formula & symmetry & measured & functional & remark & ΔH$_f$ [eV/atom] \\
\hline
titanium boride (TiB) & Cmcm, orthorhombic & TiB (Pnma): formation enthalpy = -0.829 eV/atom (298 K) & PBEsol & - & -0.88 \\
WCu2In & P4/mmm & - & OFR2 & - & 0.29 \\
silver aluminum telluride (AgAlTe$_2$) & P3m1, trigonal & - & r²SCAN & - & -0.30 \\
Hf2Ti2CN3 & Pmm2 & - & HSE06 & doubtful: it includes the strain energy of another functional's geometry & -1.60 \\
intermetallic MnPt & Pmma, orthorhombic & - & r2SCAN-L & not the ground state & -0.46 \\
intermetallic VRh$_2$Ni & P4/mmm, tetragonal & - & RPA@r2SCAN & - & -0.31 \\
tantalum niobium nitride (Ta$_2$NbN$_3$) & Amm2, orthorhombic & - & LDA & doubtful: it includes the strain energy of another functional's geometry & -1.80 \\
CsLiCdTeSe & C2221 & - & LAK & doubtful: the cell isn't fully relaxed & -1.13 \\
titanium nickel silicide (TiNiSi) & C2/m, monoclinic & - & HSE06 & - & -0.73 \\
Ga$_2$Al$_2$N$_3$P & P3m1, trigonal & - & r2SCAN+SOC & - & -0.85 \\
Ti$_2$Pd$_2$NiCuZn$_2$ & P$\bar{4}$m2, tetragonal & - & r²SCAN & - & -0.42 \\
barium yttrium zirconium oxide (Ba$_2$YZrO$_6$) & C2/m, monoclinic & - & MACE-MPA-0 (machine-learned potential) & - & -3.13 \\
Cu$_2$CdPbSTe$_3$ & Cm, monoclinic & - & r2SCAN+rVV10 & - & -0.25 \\
Cu$_3$AsTe$_2$Se$_2$ & C2, monoclinic & - & HSE06 & - & -0.18 \\
intermetallic HfCu$_4$Zn & F$\bar{4}$3m, cubic & - & PBEsol & - & -0.17 \\
cesium iridium telluride (CsIrTe$_2$) & P$\bar{3}$m1, trigonal & - & optB86b-vdW & - & -0.52 \\